First-principles data

At the r2SCAN level, h-MgO (P63/mmc) shows an E − E_rocksalt of 61.92 meV/atom.
According to PBE, GeSe (F4̄3m) (remark: doubtful: it includes the strain energy of another functional's geometry) has an E − E_rocksalt of 239.3 meV/atom.
According to r2SCAN, zincblende BaS has an E − E_rocksalt of 295.0 meV/atom.
At the PET-MAD-S 1.6 (machine-learned potential) level, YN (P63/mmc) shows an E − E_rocksalt of 102.4 meV/atom.